Computed values

Formula	Space group	Theory	Remark	Calculated E_gap [eV]
WTi2O6	P-31m	PBEsol+SOC	-	0.0
HfTiSe₄	C2/c	HSE06+D3(BJ)	doubtful: the cells may differ in a second way, such as a distortion that only some of them made, so their differences needn't come from the stated change	0.5
CuAuInAlTe4	I-4	DFT (r2SCAN)	-	0.3
CaCoRh₄P₂	Immm	hybrid DFT (HSE06)	-	0.0